First-principles data

We ran PBE+D2 on a 2D form of rhombohedral scandium(III) telluride (R-3m, no. 166) (number of layers: 3) and found that its electron affinity is 4.9 eV.
We ran PBE on a (11-20) film of Cd2PCl (about 9 Å thick (on the ordered crystal's own axes), with Sb for the outermost P) and found that its electron affinity is 4.4 eV.
We ran PBE on a tetragonal YSc2N3(110) slab (I4/mmm, no. 139) (9.3 Å slab) and found that its electron affinity is 3.1 eV.
When a 2D form of CdI2-type platinum diselenide (number of layers: 2) is calculated with LDA, the electron affinity is 4.9 eV.
We ran PBEsol on an orthorhombic ordered NbAs0.5P0.5(010) slab (Imm2, no. 44) (3.4 Å slab) and found that its electron affinity is 4.9 eV.
Experimentally, GaSe (phase not stated) has an electron affinity of 3.35 eV. We ran HSE06@PBE on a 2D form of δ-gallium selenide (P63mc, no. 186) (number of layers: 2) and found that its electron affinity is 3.7 eV.
When a (10-11) film of Te (about 10 Å thick, with S for the outermost Te) is calculated with r2SCAN, the electron affinity is 5.1 eV.
We ran PBE+D3(BJ) on a 2D form of tolbachite (copper(II) chloride) (number of layers: 4) and found that its electron affinity is 6.5 eV.
We ran PBE+D3(BJ) on the (100) surface of rutile GeO2 (P42/mnm) (8.9 Å film) and found that its electron affinity is 6.2 eV.
In experiments on MgO (Fm-3m), the electron affinity is 1 eV. When a B4 magnesium oxide(10-10) slab (8.6 Å slab) is calculated with HSE06, the electron affinity is 2.2 eV.
When PbSe (Fm-3m) is measured, the electron affinity is 4.2 eV. When a sheet of PbSe (Cmcm) (4 layers) is calculated with HSEsol, the electron affinity is 3.5 eV.
We ran LDA on a 2D form of monoclinic ordered Bi2S1.5Te1.5 (C2/m, no. 12) (number of layers: 2) and found that its electron affinity is 5.2 eV.